Compound & Space group & Method & Remark & Magnetization M [μB per atom] \\
\hline
Li$_4$Ca(O$_2$)$_3$ & P$\bar{6}$c2 & r2SCAN+rVV10 & - & 0.00 \\
TlDySe2 & R-3m & r2SCAN+rVV10 & 4f moments left out & 0.00 \\
CuCd$_2$GaS$_4$ & Cm & r2SCAN & - & 0.00 \\
copper germanium telluride & Pnma & r2SCAN & - & 0.00 \\